First-principles data

[r²SCAN+U] SrMo3B4O12 (No. 1): effective mass of electrons = 46.00 m_0
[DFT (r2SCAN)] GaAuGe (No. 216): real part ε1 of the complex permittivity for 633 nm light = -3.4, dielectric loss factor ε″ at 633 nm wavelength = 35
[r²SCAN+U] MgMn3TiO8 (C2/m): electron effective mass for density of states calculations = 6.7 m_0, conduction band effective density of states Nc at 300 K = 4.3e+20 per cm³, energy offset of the next same-spin conduction band = 0.00 eV, effective mass of a hole (m*h) = 3.1 m_0, mdh* = 7.2 m_0, valence-band effective DOS at 300 K = 4.8e+20 per cm³
[r²SCAN shifted to the HSE06 gap] AlNaOS (No. 26): long-wavelength limit of the optical refractive index n∞ = 1.79, high-frequency relative permittivity = 3.19, 589 nm refractive index = 1.82, birefringence in the long-wavelength limit = 0.132, birefringence value (Δn) at λ = 589 nm = 0.148, Abbe number Vd = 32
[DFT (r2SCAN)] PtZn2O4 (No. 95): elastic constant C11 = 259 GPa, elastic constant C12 = 131 GPa, elastic constant C13 = 147 GPa, elastic constant C33 = 243 GPa, elastic constant C44 = 68.6 GPa, elastic constant C66 = 50.7 GPa
[DFT (r2SCAN)] NiScP (No. 11): interband imaginary permittivity ε″ at 0.5 eV = 32, interband imaginary permittivity ε″ at 0.75 eV = 16, interband imaginary permittivity ε″ at 1 eV = 17, interband imaginary permittivity ε″ at 1.25 eV = 18, interband imaginary permittivity ε″ at 1.5 eV = 21, interband imaginary permittivity ε″ at 2 eV = 20
[r²SCAN + SOC] Al4BaSb2O12 (No. 87): valence-band spin-splitting energy = 0.00 meV, valence-band spin-splitting strength αv = 0.00 eV Å, spin splitting of the conduction band = 0.00 meV, coefficient α of the linear-in-k spin splitting in the conduction band = 0.00 eV Å
[DFT (r2SCAN)] Zr2Pd4GaAl (P-3m1): average net Bader charge per Zr atom = 1.78 e, average net Bader charge per Pd atom = -1.36 e, average net Bader charge per Ga atom = 0.28 e, average net Bader charge per Al atom = 1.62 e